| Crystal | Symmetry | System | Functional | Remark | Result |
|---|---|---|---|---|---|
| Mo1 V1 | Cmmm, No. 65 | on the lattice of VAl | r2SCAN meta-GGA | - | mean distance to the nearest neighbour 2.642 Å; mean distance from the Mo site to its 12 nearest neighbours 2.713 Å |
| CuBi2F8 | C2/m | - | HSE06 hybrid DFT | - | magnetic moment 0.09 μB per atom |
| Fe1 In1 La2 O6 | R-3, No. 148 | - | CAM-B3LYP | not the ground state | calculated band gap 6.54 eV |
| Cl5 F3 Ni2 | Cm, No. 8 | - | DFT (PBEsol) | not the ground state | density 2.767 g/cm³; mean distance to the nearest neighbour 1.988 Å; lattice constant a 10.54 Å; lattice constant b 7.512 Å; lattice constant c 7.444 Å; β of the conventional cell 134.3 ° |
| Hf2RhNi | P4/mmm | - | PET-OMat-S (machine-learned potential) | - | volume 16.7 Å³ per atom |
| SiSe2 | Fdd2 | on the lattice of GeSe2 | DFT (PBEsol) | - | lowest optical phonon at the zone centre (negative if imaginary) 20.63 cm⁻¹ |
| Ag1 Au2 Cu1 In8 | I4/mmm, No. 139 | - | DFT (PBEsol) | - | bulk modulus 69 GPa |
| As1 La2 Te1 | R-3m, No. 166 | - | SG4 | without LO-TO splitting | highest zone-center phonon 177 cm⁻¹ |